[r²SCAN] CuMg14AlO16 [Pmmm]: bulk elastic modulus = 168 GPa
[r²SCAN] orthorhombic Y2AuGe [Amm2, No. 38]: bulk elastic modulus = 87 GPa
[r²SCAN] orthorhombic LaIrCu [Pnma, No. 62]: bulk elastic modulus = 109 GPa
[r²SCAN] Li2Ca4Si4O13 [P-1]: bulk elastic modulus = 86 GPa
[r²SCAN] tetragonal BaIrZn3 [I4mm, No. 107]: bulk elastic modulus = 49 GPa
[LDA] Hf4TaN4 [I4/m]: bulk elastic modulus = 279 GPa
[r²SCAN] orthorhombic Ti4C3 [Cmmm, No. 65]: bulk elastic modulus = 210 GPa
[r²SCAN] cubic LiCu7 [Fm-3m, No. 225]: bulk elastic modulus = 136 GPa